When gaseous IrS2 (name: iridium disulfide) is calculated with ωB97M-V//ωB97X-D3(BJ) (remark: spin-contaminated; a ground state's spin is unsure), the energy change of the cation on relaxation from the neutral geometry (with rearrangement) is -0.54 eV. When gaseous InMeF2 (name: difluoro(methyl)indium) is calculated with ωB97M-V//ωB97X-D3(BJ), the energy of the relaxed cation relative to the cation at the neutral geometry is -1.10 eV and the anion relaxation energy (E_relaxed − E_neutral geometry) is -1.17 eV. When gaseous N2F4 (name: tetrafluorohydrazine) is calculated with ωB97M-V//ωB97X-D3(BJ), the energy of the relaxed cation relative to the cation at the neutral geometry is -1.31 eV. When gaseous FeOF (name: fluorooxoiron) is calculated with ωB97M-V//ωB97X-D3(BJ) (remark: a ground state's spin is unsure; spin-contaminated), the energy of the relaxed cation relative to the cation at the neutral geometry is -0.33 eV. We ran ωB97M-V//ωB97X-D3(BJ) on gaseous RuHF (name: fluorohydridoruthenium) (remark: a ground state's spin is unsure) and found that its energy of the relaxed cation relative to the cation at the neutral geometry is -1.13 eV and its anion relaxation energy (E_relaxed − E_neutral geometry) is -0.13 eV. We ran ωB97M-V//ωB97X-D3(BJ) on gaseous Sn(iPr)(NMe2)2 (name: bis(dimethylamido)(isopropyl)tin) and found that its energy of the relaxed cation relative to the cation at the neutral geometry is -0.76 eV and its anion relaxation energy (E_relaxed − E_neutral geometry) is -0.57 eV. When gaseous NbF2Cl3 (name: trichlorodifluoroniobium) is calculated with ωB97M-V//ωB97X-D3(BJ), the energy of the relaxed cation relative to the cation at the neutral geometry is -1.74 eV and the anion relaxation energy (E_relaxed − E_neutral geometry) is -1.13 eV. When gaseous V(OiPr) (name: isopropoxovanadium) is calculated with ωB97M-V//ωB97X-D3(BJ), the energy of the relaxed cation relative to the cation at the neutral geometry is -0.21 eV and the anion relaxation energy (E_relaxed − E_neutral geometry) is -0.09 eV. When gaseous WCl4(NH2) (name: amidotetrachlorotungsten) is calculated with ωB97M-V//ωB97X-D3(BJ), the energy of the relaxed cation relative to the cation at the neutral geometry is -0.22 eV and the anion relaxation energy (E_relaxed − E_neutral geometry) is -0.26 eV. When gaseous MgCl(NCO) (name: chloro(isocyanato)magnesium) is calculated with ωB97M-V//ωB97X-D3(BJ), the energy of the relaxed cation relative to the cation at the neutral geometry is -0.24 eV and the anion relaxation energy (E_relaxed − E_neutral geometry) is -0.59 eV. When gaseous AlHF (name: fluorohydridoaluminium) is calculated with ωB97M-V//ωB97X-D3(BJ), the energy of the relaxed cation relative to the cation at the neutral geometry is -0.81 eV and the anion relaxation energy (E_relaxed − E_neutral geometry) is -0.26 eV. We ran ωB97M-V//ωB97X-D3(BJ) on gaseous SH(OiPr) (name: hydrido(isopropoxo)sulfur) (remark: the ion is at best metastable) and found that its energy of the relaxed cation relative to the cation at the neutral geometry is -0.82 eV. When gaseous IrOF2 (name: difluorooxoiridium) is calculated with ωB97M-V//ωB97X-D3(BJ), the energy of the relaxed cation relative to the cation at the neutral geometry is -0.39 eV and the anion relaxation energy (E_relaxed − E_neutral geometry) is -0.95 eV. When gaseous RhCp(SMe2) (name: (cyclopentadienyl)(dimethyl sulfide)rhodium) is calculated with ωB97M-V//ωB97X-D3(BJ) (remark: a ground state's spin is unsure), the energy of the relaxed cation relative to the cation at the neutral geometry is -0.29 eV and the anion relaxation energy (E_relaxed − E_neutral geometry) is -0.37 eV. We ran ωB97M-V//ωB97X-D3(BJ) on gaseous BBr (name: boron monobromide) and found that its energy of the relaxed cation relative to the cation at the neutral geometry is -0.26 eV. We ran ωB97M-V//ωB97X-D3(BJ) on gaseous Nb(NtBu) (name: (tert-butylimido)niobium) and found that its energy of the relaxed cation relative to the cation at the neutral geometry is -0.04 eV and its anion relaxation energy (E_relaxed − E_neutral geometry) is -0.02 eV. We ran ωB97M-V//ωB97X-D3(BJ) on gaseous Zn(Me-amd) (name: (N,N'-dimethylacetamidinato)zinc) and found that its energy of the relaxed cation relative to the cation at the neutral geometry is -0.28 eV and its energy of the relaxed, rearranged anion relative to the anion at the neutral geometry is -0.76 eV. We ran ωB97M-V//ωB97X-D3(BJ) on gaseous AlClBr2 (name: dibromochloroaluminium) and found that its energy of the relaxed cation relative to the cation at the neutral geometry is -0.56 eV and its anion relaxation energy (E_relaxed − E_neutral geometry) is -1.18 eV. When gaseous C2H3Cl (name: chloroethylene) is calculated with ωB97M-V//ωB97X-D3(BJ), the energy of the relaxed cation relative to the cation at the neutral geometry is -0.24 eV. We ran ωB97M-V//ωB97X-D3(BJ) on gaseous CF3CHO (name: trifluoroacetaldehyde) and found that its energy of the relaxed cation relative to the cation at the neutral geometry is -0.43 eV. When gaseous SiFBrI (name: bromofluoroiodosilyl radical) is calculated with ωB97M-V//ωB97X-D3(BJ), the energy of the relaxed cation relative to the cation at the neutral geometry is -1.13 eV and the anion relaxation energy (E_relaxed − E_neutral geometry) is -0.97 eV. We ran ωB97M-V//ωB97X-D3(BJ) on gaseous SnMe(CF3) (name: methyl(trifluoromethyl)tin) and found that its energy of the relaxed cation relative to the cation at the neutral geometry is -0.42 eV and its anion relaxation energy (E_relaxed − E_neutral geometry) is -0.11 eV. When gaseous Co(SiCl3)(CO)2 (name: dicarbonyl(trichlorosilyl)cobalt) is calculated with ωB97M-V//ωB97X-D3(BJ) (remark: a ground state's spin is unsure; spin-contaminated), the energy of the relaxed cation relative to the cation at the neutral geometry is -1.16 eV and the anion relaxation energy (E_relaxed − E_neutral geometry) is -0.98 eV. We ran ωB97M-V//ωB97X-D3(BJ) on gaseous SnCl3(NiPr2) (name: trichloro(diisopropylamido)tin) (remark: the ion is at best metastable) and found that its energy of the relaxed cation relative to the cation at the neutral geometry is -0.54 eV. When gaseous CoCl(NH2) (name: amidochlorocobalt) is calculated with ωB97M-V//ωB97X-D3(BJ) (remark: a ground state's spin is unsure), the energy of the relaxed cation relative to the cation at the neutral geometry is -0.14 eV. When gaseous MeCpH (name: 1-methylcyclopentadiene) is calculated with ωB97M-V//ωB97X-D3(BJ), the energy of the relaxed cation relative to the cation at the neutral geometry is -0.20 eV. When gaseous SiH2(NH2)2 (name: diaminosilane) is calculated with ωB97M-V//ωB97X-D3(BJ), the energy of the relaxed cation relative to the cation at the neutral geometry is -0.61 eV. When gaseous B(SH) (name: (sulfanyl)boron) is calculated with ωB97M-V//ωB97X-D3(BJ), the energy of the relaxed cation relative to the cation at the neutral geometry is -0.15 eV and the anion relaxation energy (E_relaxed − E_neutral geometry) is -0.26 eV. When gaseous SeO2 (name: selenium dioxide) is calculated with ωB97M-V//ωB97X-D3(BJ), the energy of the relaxed cation relative to the cation at the neutral geometry is -0.27 eV and the anion relaxation energy (E_relaxed − E_neutral geometry) is -0.24 eV. When gaseous WCl5(SMe2) (name: pentachloro(dimethyl sulfide)tungsten) is calculated with ωB97M-V//ωB97X-D3(BJ), the energy of the relaxed cation relative to the cation at the neutral geometry is -0.22 eV and the anion relaxation energy (E_relaxed − E_neutral geometry) is -0.31 eV. When gaseous Mo(NtBu)2(NH2)2 (name: diamidobis(tert-butylimido)molybdenum) is calculated with ωB97M-V//ωB97X-D3(BJ), the energy of the relaxed cation relative to the cation at the neutral geometry is -0.53 eV. We ran ωB97M-V//ωB97X-D3(BJ) on gaseous SnMe4 (name: tetramethyltin) and found that its energy of the relaxed cation relative to the cation at the neutral geometry is -1.05 eV.